Calculated properties

cubic V2In2O7 [Fd-3m]
functional: r2SCAN
remark: the magnetic order is undecided
maximum local magnetic moment: 0.80 μ_B
μ_0M_s: 0.20 T
FM stabilisation energy against the most favourable competing order: 1 meV per magnetic atom

RbAg3Al2 [Cmcm]
functional: BEEF-vdW
theoretical density: 5.26 g cm⁻³
energy relative to competing phases: -23 meV/atom
DOS(E_F): 0.30 per eV per atom

monoclinic V16SbSe15 [Cm]
functional: r2SCAN
formation energy: -0.98 eV atom⁻¹

tetragonal GaAcN [P4/nmm], elements: metals
functional: r2SCAN
E_form of the lowest-energy stoichiometric antisite pair: 2.05 eV